Calculated properties

Q: What does r2SCAN+rVV10 give for the reaction O-H* + MoCl5 → O-MoCl4* + HCl at a full inhibitor layer of bis(dimethylamino)dimethylsilane (bound by SiMe2(NMe2)2 + H* → SiC4H12N* + C2H7N; 1.7 per nm²), less one molecule per cell, on amorphous HfO₂ with 6.7 OH/nm² (1.19 nm² supercell) (remark: not checked against measurements; one patch of a glass that a learned potential made)?
A: The ΔE_r for forming the adsorbed products from the non-interacting reactants is -1.77 eV and the energy of the separated products relative to the separated reactants is -1.33 eV.